DFT results

[r²SCAN] (111) fluorite-type F2Ra surface: VBM depth below vacuum = 7.3 eV
[r2SCAN+rVV10] (100) rock-salt IK surface: VBM depth below vacuum = 6.0 eV [experiment: IK (Fm-3m): ionisation energy 7.19 eV (photoelectric threshold)]
[r²SCAN] Ca3FeRhO6 (R-3c), (11-20) surface: VBM depth below vacuum = 3.1 eV
[r²SCAN] (001) monoclinic CaO4PRb surface (P21/m, no. 11): VBM depth below vacuum = 4.4 eV
[r2SCAN+U] (110) inverse spinel Al2NiO4 surface (Imma, no. 74): VBM depth below vacuum = 5.9 eV
[r²SCAN] (112) tetragonal ordered ZnSe0.5S0.5 surface (P-4m2, no. 115): VBM depth below vacuum = 6.1 eV
[r²SCAN] (010) orthorhombic As3KSi3 surface (Pbam, no. 55): VBM depth below vacuum = 4.1 eV
[r²SCAN] (110) tetragonal Ca2O4Ti surface (I4/mmm, no. 139): VBM depth below vacuum = 6.0 eV